Simulation summary

- Mg4Cd3O7 in #12: SevenNet-l3i5 (machine-learned potential) bulk modulus K 139 GPa
- PbSnSSe in #160: DFT (PBE) bulk modulus K 38 GPa
- CuSn4 in #68: MACE-MPA-0 (machine-learned potential) bulk modulus K 49 GPa
- LaSi2NbO8 in I-4m2: r2SCAN meta-GGA bulk modulus K 188 GPa
- RuCoGeSi in P21: SevenNet-l3i5 (machine-learned potential) bulk modulus K 150 GPa
- GaB2Al3As6 in #157: DFT (PBEsol) bulk modulus K 85 GPa
- Ga4Sb3As in #215: DFT (PBEsol) bulk modulus K 56 GPa
- Al3In in #221: DFT (PBE) bulk modulus K 59 GPa
- MgHfTiO5 in C2/m: SevenNet-l3i5+D3(BJ) (machine-learned potential) bulk modulus K 156 GPa
- Al6SbAs4P in #8: DFT (PBEsol) bulk modulus K 71 GPa
- MgGa2SnN4 in #6: DFT (PBEsol) bulk modulus K 152 GPa
- Nb7W in #229: MACE-MPA-0 (machine-learned potential) bulk modulus K 192 GPa
- SnSi7Ge8 in #216: GFN1-xTB (tight binding) bulk modulus K 75 GPa
- Sr4Se3S in #221: DFT (PBE) bulk modulus K 43 GPa
- RbLaCl4 in #166: PET-OMAD-S (machine-learned potential) bulk modulus K 40 GPa
- Pt2LiAg3H4 in #5: PET-OMat-S (machine-learned potential) bulk modulus K 79 GPa